DFT results

At the r2SCAN+rVV10 level, N-niobium pentoxide ((100) plane strained biaxially by -1.5%) shows a total energy per atom referenced to zero strain of 5.018 meV atom⁻¹ and an average in-plane stress (tensile positive) of -3.807 GPa.